β-Si$_{3}$N$_{4}$(0001) with a mixed termination of 6.0 NH$_{2}$ nm⁻² and 6.0 NH nm⁻², etch step (*N)2SiF2 + HF(g) + MeOH(g) → (*N)SiF3 + *NH + CH3OH(g) (HF breaking the Si-N back bond, with MeOH as the proton's relay; once the site has reacted with 1 HF; the site also has a dative bond to *NH2), cell area 1.50 nm² / r2SCAN+rVV10 (remark: the product has a lower form) / highest occupied eigenvalue of the reacted slab, referenced to the vacuum level, with no gas-phase products present: -4.53 eV / E$_{LUMO}$ − E$_{vac}$ of the slab (after the step, any gaseous product desorbed): -0.58 eV
the reaction Al(CH3CH(CH2)CH3)F2* → Al(CH3CH(CH2)CH3)F* + F* on Al-terminated Ni2Al3(10-11) / harmonic transition-state theory on r2SCAN+rVV10//rev-vdW-DF2 (remark: the same calculation in rev-vdW-DF2 missed its lab check on barriers) / log10 k$_{f}$(200 °C) in s⁻¹: 5.5 / log10 k$_{f}$(300 °C) in s⁻¹: 6.9 / log10 k$_{f}$(400 °C) in s⁻¹: 7.9 / log10 k$_{b}$ (s⁻¹ per site, unit coverages) at 300 °C: 9.4 / log10 γ at 300 °C, γ = reaction probability per gas-surface collision: 0.0
amorphous multicomponent oxide with In, Ga and Zn cations in a mole ratio of 2:1:1, O atom (bonded to 2 In and 1 Ga; 2.75 Å from the defect) at an O vacancy with one H 2.3 Å away (charge -1; as H on metal; the missing O was bonded to 1 In, 1 Ga and 1 Zn; the metals nearest to the vacant site are Ga at 1.6 Å, In at 1.8 Å, Zn at 2.6 Å, Zn at 2.9 Å and Ga at 3.4 Å) / r2SCAN (remark: such values missed their lab check; a learned potential made the glass; metals trap two of the electrons, and in HSE06 such forms are almost never as stable as charge +1) / NQCC C_Q for ¹⁷O: 5.39 MHz / EFG tensor asymmetry: 0.39
MgZnO$_{2}$ (Pmc21) with 12.5% of the Zn sites occupied by Sb (2.6×10²¹ cm⁻³), long-range-ordered alloy, q = 0 dopant with periodic images, r2SCAN lattice of the undoped host, site point group m, no SOC / r2SCAN (remark: not checked against measurements; the host is distorted throughout the cell; another form is close in energy, and other methods may prefer it) / mean energy of the majority-spin Sb p level in the conduction band (above the valence band edge): 4.83 eV / bottom of the majority-spin Sb p level in the conduction band (above the valence band edge): 3.97 eV / top of the majority-spin Sb p level in the conduction band (above the valence band edge): 6.22 eV / filling of the majority-spin Sb p level in the conduction band: 0.0 % / share on Sb of the majority-spin Sb p level in the conduction band: 41 %
amorphous multicomponent oxide with In, Ga and Zn cations in a mole ratio of 3:1:1, O atom (neighbours Ga at 1.88 Å (which has 4 O), Ga at 2.09 Å (5 O), In at 2.15 Å (5 O)), quenched sample no. 6, free of defects / HSE06 ΔSCF on r2SCAN geometries (remark: not checked against measurements; a learned potential made the glass) / O 1s core-level binding energy shift relative to the O average in the defect-free film: -0.35 eV
diamond cubic Si (Fd-3m), Se on Si's site next to Te on Si's site, charge +1, spin 1/2, about C3v symmetry, nucleus: Si with 4 Si at 2.35 to 2.36 Å, 3.87 Å from the atom with the most spin, mean of 3 alike / HSE06 (remark: probably depends on the cell's size; sensitive to the k-mesh) / spin density integrated over the atom's Voronoi cell: 0.010 electrons / PAW-sphere s spin population of the atom: 0.002 electrons / site-projected net spin of p character (PAW sphere): 0.001 electrons
O dangling bond (backed by one Si) with Cl in place of the O near the interface of amorphous SiO$_{2}$ on monolayer MoS$_{2}$, 1.5 Å deep in a-SiO$_{2}$, measured from interface 1 / HISS (remark: one site in one model; shallow levels aren't counted) / charge state stable throughout the bandgap of single-layer MoS$_{2}$: 0.00 e
wurtzite aluminum nitride (P6$_{3}$mc, No. 186), Ti$_\text{Al}$-Zn$_\text{Al}$ complex, charge +1, spin 1/2, about Cs symmetry, nucleus: Ti with 4 N at 1.89 to 1.93 Å, part of the defect, 4.95 Å from the atom with the most spin / DD-PBE0 on HSE06 geometries (remark: transition-metal guests' couplings missed their lab check) / ⁴⁷Ti isotropic hyperfine coupling constant: -2.14 MHz / dipolar hyperfine constant T for ⁴⁷Ti (A∥ = a$_{iso}$ + 2T): -0.20 MHz
Ir(211) precovered with 7.7 O/nm² and bearing adsorbed Ir(C$_{2}$H$_{4}$)$_{2}$(acac), 1.82 nm² cell, acac: acetylacetonate / rev-vdW-DF2 (remark: this method missed its lab check on clean surfaces; it may split as it lands) / E$_{ads}$ − E$_{ads}$(clean surface), positive if weaker: 1.04 eV
reactant complex of the oxidative addition Ir(Me-amd)(CO)$_{2}$ + SiH$_{2}$Cl$_{2}$ → IrH(Me-amd)(SiHCl$_{2}$)(CO)$_{2}$ in the gas phase, singlet; Me-amd: N,N'-dimethylacetamidinate / r2SCAN-D4//ωB97X-D3(BJ) (remark: not checked against measurements) / H$_{rel}$ (298 K, separated reactants as zero): -21.6 kJ/mol
Si vacancy plus 4 H near the interface of SiO$_{2}$ on Si$_{0.75}$Ge$_{0.25}$(110) pseudomorphic to Si, 2.9 Å deep in Si$_{0.75}$Ge$_{0.25}$, measured from interface 1 / HISS (remark: one site in one model; includes a wider rearrangement of the stack; its rebonding leaves an atom further out short of a bond; not checked against measurements) / total energy gain from adding 4 free H atoms, charge state 0 throughout: 11.15 eV / binding energy of 4 H atoms with respect to free atoms, positive for bound, Fermi level at the Si$_{0.75}$Ge$_{0.25}$ valence-band edge: 11.13 eV / binding energy vs. 4 free H atoms (bound if > 0), Fermi energy at the centre of the Si$_{0.75}$Ge$_{0.25}$ gap: 11.15 eV
amorphous In-Ga-O with In:Ga = 3:1, O atom (bonded to 3 In and 1 Ga; 3.75 Å from the defect) at interstitial H (charge -1; as a hydroxyl; nearest metals In at 2.3 Å, In at 2.4 Å, In at 2.7 Å, In at 2.9 Å and In at 2.9 Å) / r2SCAN (remark: not checked against measurements; a learned potential made the glass; metals trap two of the electrons, and in HSE06 such forms are almost never as stable as charge +1; without the cell's charged background, about 0.2 eV higher per unit of positive charge; with the core hole its sign may differ) / O 1s XPS binding energy shift (initial-state approximation) referenced to the mean of all O sites in the defect-free film: 0.48 eV / O 1s BE shift (initial state only, same atom, defective minus pristine): -0.37 eV
boron phosphide (F$\bar{4}$3m, No. 216), tin on a boron site at a coherent twin boundary (CTB) on (111), rotational twin, defect charge q = +1 / PBEsol on rescaled r2SCAN geometries (VASP) (remark: not checked against measurements; uncertain by about 0.005 eV from the potential step across the fault) / dopant segregation energy at the site closest to the fault plane, taken from the side of the polar fault with the lower dopant energy, negative values meaning segregation is favored: -0.143 eV
OH⁻-mediated Si–O bond scission in aqueous SiF$_{3}$-OHf(OH)$_{3}$ (a molecular model of hafnium silicate), 3 additional explicit water molecules, 1 M etchant, associative pathway, not the lowest path found / PBE0-D3(BJ)/SMD//B3LYP-D4 (remark: this method missed its lab check; the metal has fewer neighbors than in many solids, so may react far more easily than its film; the metal may hold too few waters; forms with a further bridge, which can be much lower, were left out) / free energy of activation ΔG$_{act}$ (25 °C, max. rise from reactants or any prior minimum): 59.4 kJ/mol
the aqueous equilibrium [Cd(C6H5O7)(H2O)5]⁻ ⇌ [Cd(C6H5O7)(OH)(H2O)]²⁻ + 3 H2O + H⁺, ligand, in any protonation state: citrate / r2SCAN-D4/SMD//B3LYP-D4 with no outer waters and a literature proton hydration energy (remark: the same calculation in ωB97M-V/SMD missed its lab check; the method's mean absolute error on like measurements is 4.0 log units) / acid dissociation exponent at 25 °C: 11.9
Pt$_{3}$Ge$_{2}$ (Cmcm, No. 63) / LAK (remark: not checked against measurements; the lattice has imaginary phonons at 295 K in one or more functionals) / ballistic-limit conductance per cross-sectional area, current crossing the (111) plane: 0.677 ×10¹⁵ S/m² / orientation-averaged ballistic conductance per unit area: 0.578 ×10¹⁵ S/m²
zinc-blende CdS (F-43m), Re on Cd's site / r2SCAN with HSE06 band edges / zero-phonon transition energy for electron capture by the q = +2 defect: 1.06 eV / reorganization energy for electron capture by the q = +2 defect: 0.26 eV / mean phonon energy of the q → q − 1 electron-capture transition with q = +2: 26 meV / lower bound on the HR factor for electron capture at charge +2: 9.8 / classical barrier for nonradiative electron capture in the +2 charge state: 0.62 eV / 300 K emission peak width (FWHM) for capture of a CBM electron by the +2 charge state: 0.28 eV
cyclo[C(CH$_{3}$)(SiH$_{2}$)CHCHCHCH]* → cyclo[C(CH$_{3}$)(SiH)CHCHCHCH]* + H* step on ZrSi$_{2}$(021) (Si termination, axes c < a < b) / rev-vdW-DF2 (remark: the barrier may be too low, as DFT didn't follow the whole path) / Si–H distance in the transition state, breaking bond: 1.82 Å / modulus of the imaginary harmonic frequency of the transition structure on a rigid slab: 358 cm-1 / net Bader charge on the adsorbate in the activated complex: -0.49 e / ZPE difference between transition state and initial state: -0.05 eV
GaAlSb$_{2}$ (P$\bar{4}$m2, No. 115), Ba$_\text{Al}$ center, alloy with an ordered atomic arrangement / r2SCAN+rVV10 with HSE06 band edges (remark: this method missed its lab check on levels) / zero-phonon transition energy for electron capture by the q = 0 defect: 0.57 eV / reorganization energy for electron capture by the q = 0 defect: 0.29 eV
a shorted capacitor of polar (Pca21) Hf0.5Zr0.5O2 (111) between Ru(0001) electrodes, 6 cation planes thick, ordered alloy, hcp Ru strained to fit the film, abrupt single-domain model, polarization counted from cubic fluorite, polarized from bottom to top, with one added O atom just above cation plane 4 from the bottom (by its place in the cubic fluorite), one per 45 Å², neutral cell / PBEsol with a finer k-mesh on r2SCAN+rVV10 geometries (remark: not checked against measurements; the added atom left the layer that it was put in) / ΔE$_{f}$(added O), O$_{2}$ reference at 0 K, uncorrected: -3.03 eV
Zn diffusion along the Σ11 [1$\bar{1}$0] symmetric tilt boundary with a (113) boundary plane in fcc Rh / RPBE (remark: the same calculation in r2SCAN missed its lab check) / E$_{seg}$ relative to the most stable bulk Rh site (negative = bound): -0.13 eV
4H-silicon carbide, O$_\text{C}$-S$_\text{C}$ complex, 4H stacking, Q = 0 e, at C positions with 4-fold (1.89 Å) and 4-fold (1.88–1.90 Å) Si coordination / r2SCAN (remark: such values missed their lab check) / initial-state C 1s core-level shift ΔE$_{B}$ with respect to the perfect crystal for the atom at 2.6 Å from the defect centre: -0.05 eV / initial-state C 1s core-level shift ΔE$_{B}$ with respect to the perfect crystal for the atom at 2.7 Å from the defect centre: -0.17 eV / initial-state C 1s core-level shift ΔE$_{B}$ with respect to the perfect crystal for the atom at 2.8 Å from the defect centre: 0.37 eV / initial-state C 1s core-level shift ΔE$_{B}$ with respect to the perfect crystal for the atom at 3.0 Å from the defect centre: 0.17 eV / initial-state C 1s core-level shift ΔE$_{B}$ with respect to the perfect crystal for the atom at 3.4 Å from the defect centre: -0.11 eV / initial-state C 1s core-level shift ΔE$_{B}$ with respect to the perfect crystal for the atom at 3.8 Å from the defect centre: 0.23 eV
aqueous species GaI$_{2}$(H$_{2}$O)$_{4}$⁺, octahedral, spin multiplicity 1 / ωB97M-V/SMD//B3LYP-D4 with no outer waters / intrinsic atomic orbital (IAO) charge of the Ga atom: 0.81 e / ⟨q$_{IAO}$⟩ of the I ligands: -0.34 e / average IAO charge per water ligand: 0.22 e / max q$_{IAO}$(H): 0.447 e
amorphous Al2O3 on amorphous SiO2, O atom (bonded to 3 Al at 1.78 to 1.80 Å; 2.3 Å from the defect's centre; 2.8 Å into the amorphous Al2O3 from the interface) at an O vacancy (charge +1; spin moment 1 μB; 2.6 Å into the amorphous Al2O3 from the interface) in a stack / PBEsol ΔSCF on HSE06 geometries (remark: atoms' shifts narrowly missed their lab check; one small model of the interface; not converged with the cell's size) / initial-state part of the defect-induced O 1s BE shift (same atom, with vs. without the defect): 0.92 eV
cubic yttrium oxide, Ge$_\text{Y}$-V$_\text{O}$ complex, Y site (6 × O, 2.25–2.33 Å), q = -1 / r2SCAN (remark: such values missed their lab check) / initial-state O 1s core-level shift ΔE$_{B}$ with respect to the perfect crystal for the atom at 2.3 Å from the defect centre: 0.43 eV / initial-state O 1s core-level shift ΔE$_{B}$ with respect to the perfect crystal for the atom at 2.4 Å from the defect centre: 0.37 eV / initial-state O 1s core-level binding-energy shift relative to the perfect crystal, averaged over 2 atoms 2.9 Å from the defect center: -0.76 eV / initial-state O 1s core-level shift ΔE$_{B}$ with respect to the perfect crystal for the atom at 3.4 Å from the defect centre: -0.11 eV / initial-state O 1s core-level shift ΔE$_{B}$ with respect to the perfect crystal for the atom at 3.5 Å from the defect centre: 0.02 eV / initial-state O 1s core-level shift ΔE$_{B}$ with respect to the perfect crystal for the atom at 3.6 Å from the defect centre: -1.06 eV
amorphous In-Zn-O with In:Zn = 1:2, H that isn't a hydroxyl's at an O vacancy holding one H (charge 0; with one electron trapped on metals) / HSE06 on r2SCAN geometries (remark: not checked against measurements; a learned potential made the glass; such forms are almost never the stable ones; most sites may ionize in a larger cell) / mean ¹H Fermi contact hyperfine coupling across 9 sites: 26 MHz / lowest of 9 site values of the isotropic ¹H hyperfine parameter: 7.0 MHz / highest ¹H isotropic hyperfine coupling A$_{iso}$ among 9 sites: 101 MHz / ¹H isotropic hyperfine coupling (A$_{iso}$) scatter (1σ, N = 9 sites): 29 MHz
wurtzite Zn0.67Mg0.33O with Na on 8.33% of the cation sites and compensating vacancies on 4.17% of the O sites, stress-free, one quasi-random Zn28Mg16Na4O46 cell / LDA (remark: the same calculation in r2SCAN+rVV10 missed its lab check) / electronic dielectric constant in the basal plane: 3.92 / ε$_{∞}$,∥: 4.00
beta-gallium oxide (C2/m, No. 12), Ti$_\text{Ga}$ center, 6-fold O-coordinated Ga site, mean distance 2.00 Å, total magnetic moment 0 μB for q = +1 and 1 μB for q = 0 / HSE06 (remark: the host also self-traps holes; such barriers missed their lab check, and real ones can be far lower) / classical barrier for hole capture at charge state 0 (configuration-coordinate diagram): 1.63 eV / non-radiative hole-capture barrier by Marcus theory, starting from charge state 0: 1.39 eV
bare GaN(10$\bar{1}$0) slab, etch step CF3I(g) → CF3 (on 1 Ga) + I (on 1 Ga), where the CF3 is held only through its F, with no bond from its C to the surface (CF3I breaking its C-I bond), cell area 0.99 nm² / HSE06-D3(BJ)//r2SCAN+rVV10 (remark: not checked against measurements) / initial-state adsorption energy E$_{ad}$ (negative for binding): -1.08 eV
layered hexagonal AlN alloyed with Ca and Sn (8.33% and 8.33% of the cation sublattice, respectively), flat layers imposed, fully relaxed, single Al$_{40}$Ca$_{4}$Sn$_{4}$N$_{48}$ SQS / HSE06 on r2SCAN+rVV10 geometries (remark: not checked against measurements) / energy above the wurtzite phase: 241.3 meV per formula unit
amorphous multicomponent oxide with In, Ga and Zn cations in a mole ratio of 1:1:2, H atom (neighbours Ga at 1.51 Å (which has 3 O), Zn at 2.15 Å (4 O); nearest O at 2.14 and 2.47 Å) at an O vacancy with one H 3.4 Å away (charge 0; as H on metal; the missing O was bonded to 2 Ga and 1 Zn; the metals nearest to the vacant site are Ga at 1.3 Å, Ga at 2.0 Å, Zn at 2.6 Å, Zn at 3.1 Å and Zn at 3.4 Å) / LAK on r2SCAN geometries (remark: a learned potential made the glass; this form is never the stable one in HSE06) / integrated s spin density within the atom's PAW sphere: 0.001 electrons
transition state of the gas-phase protolysis Ti(CH3)2Cp2 + HCOOH → Ti(HCOO)(CH3)Cp2 + CH4, on the singlet surface / ωB97X-D3(BJ) / r(Ti–C) for the bond being broken: 2.28 Å / MBO of the breaking Ti–C bond: 0.73 / r(H–O) for the bond being broken: 1.34 Å / MBO of the breaking H–O bond: 0.34 / Ti-O distance (forming bond): 3.27 Å / Mayer bond order of the incipient Ti···O bond: 0.07